Simulation summary

When TaFe2 [P63/mmc] is calculated with r2SCAN, the maximum on-site magnetic moment is 2.55 Bohr magnetons, the μ_0M_s is 1.24 T, the modulus of the electron spin polarization P(EF) is 36 % and the energy advantage of parallel spin alignment over the best alternative arrangement is 43 meV per magnetic atom.
When Ga4Mn5Zn [P4/mmm] is calculated with r2SCAN (remark: the magnetic order is undecided), the maximum on-site magnetic moment is 3.52 Bohr magnetons, the μ_0M_s is 0.29 T, the modulus of the electron spin polarization P(EF) is 17 % and the energy advantage of parallel spin alignment over the best alternative arrangement is -55 meV per magnetic atom.
When Sc2InAl [P4/mmm] is calculated with r2SCAN, the maximum on-site magnetic moment is 0.30 Bohr magnetons, the μ_0M_s is 0.00 T, the modulus of the electron spin polarization P(EF) is 0.00 % and the energy advantage of parallel spin alignment over the best alternative arrangement is -8 meV per magnetic atom.
We ran r²SCAN+rVV10 on BeFeTe2 [P-4m2] and found that its maximum on-site magnetic moment is 3.22 Bohr magnetons, its μ_0M_s is 0.00 T and its energy advantage of parallel spin alignment over the best alternative arrangement is -298 meV per magnetic atom.
When CoMnV4O12 [C2] is calculated with r²SCAN+U, the maximum on-site magnetic moment is 4.10 Bohr magnetons, the μ_0M_s is 0.38 T and the energy advantage of parallel spin alignment over the best alternative arrangement is 1 meV per magnetic atom.
When PtRuV2 [Cmmm] is calculated with r2SCAN, the maximum on-site magnetic moment is 0.88 Bohr magnetons, the μ_0M_s is 0.00 T and the modulus of the electron spin polarization P(EF) is 0.00 %.
When Ge2MnNi3 [P6_3/mmc] is calculated with r2SCAN, the maximum on-site magnetic moment is 3.85 Bohr magnetons, the μ_0M_s is 0.00 T, the modulus of the electron spin polarization P(EF) is 0.00 % and the energy advantage of parallel spin alignment over the best alternative arrangement is -16 meV per magnetic atom.
We ran r2SCAN on Al6Ga2Mn [P-62m] and found that its maximum on-site magnetic moment is 2.82 Bohr magnetons, its μ_0M_s is 0.22 T, its modulus of the electron spin polarization P(EF) is 0.00 % and its energy advantage of parallel spin alignment over the best alternative arrangement is 42 meV per magnetic atom.